Computed values

Sc1 Zr4 in I4/m was studied in r2SCAN+SOC, where its DOS within ~0.2 eV of EF equals 1.428 states/eV per atom.

Within HSE06 hybrid DFT, CsCl-type cobalt aluminide (ε_biax = +3% in the (111) plane, all other strains zero) is found to have a DOS within ~0.2 eV of EF of 0.217 states/eV per atom, an average vF of 3.382 10⁵ m/s, a strain energy per atom of 29.96 meV per atom and an average in-plane stress (σxx + σyy)/2 (tensile > 0) of 13.42 GPa.